First-principles data

Within r2SCAN, monoclinic K$_{2}$LiBO$_{3}$ (C2, #5) is found to have a compression modulus of 49 GPa. Within r2SCAN shifted to the HSE06 gap, monoclinic La$_{2}$ScCrS$_{6}$ (P2$_{1}$/c, #14) is found to have a refractive index in the long-wavelength limit of 2.75, an optical permittivity ε$_{opt}$ of 7.54, a n(589 nm) of 3.13, a birefringence in the long-wavelength limit of 0.068, a Δn at 589 nm of 0.182 and a photon energy at which the direct absorption coefficient reaches 1 μm⁻¹ of 2.18 eV. KCo2Se2 (I4/mmm) was studied in r2SCAN, where its electron density-of-states effective mass equals 13 m0, its conduction band effective density of states N$_{c}$ at 300 K equals 1.1e+21 cm^-3, its ΔE to next CB (same spin) equals 0.00 eV, its valence-band hole effective mass equals 1.6 m0, its effective hole mass for density of states calculations equals 2.5 m0 and its N$_{v}$ at 300 K equals 9.9e+19 cm^-3. Within r2SCAN, orthorhombic SrAcAl$_{3}$O$_{7}$ (Cmm2, #35) is found to have a 2p orbital population per O atom (occupied states) of 5.2 and an occupied O 2p band center relative to the valence band maximum of -1.78 eV. trigonal RbSrScCl$_{6}$ (P-31c, #163) was studied in r2SCAN+rVV10, where its valence-band separation E$_{v1}$ − E$_{v2}$ equals 0.00 eV. monoclinic K$_{3}$Ca$_{2}$IrO$_{6}$ (C2/m, #12) was studied in r2SCAN, where its electron effective mass along a equals 3.3 m0 and its electron effective mass m$_{e}$* along the b direction equals 31 m0. monoclinic Tl$_{2}$LaPuSe$_{4}$ (P2/m, #10) was studied in r2SCAN+rVV10, where its m$_{h}$* along b equals 11 m0 and its hole eff. mass (14° from c) equals 47 m0. trigonal Ba$_{6}$N$_{3}$IBr$_{2}$ (P-3m1, #164) was studied in r2SCAN+rVV10, where its electron density-of-states effective mass equals 1.4 m0, its conduction band effective density of states N$_{c}$ at 300 K equals 4e+19 cm^-3, its energy separation between the two lowest conduction bands equals 0.04 eV, its valence-band hole effective mass equals 2.1 m0, its effective hole mass for density of states calculations equals 4.8 m0 and its N$_{v}$ at 300 K equals 2.6e+20 cm^-3.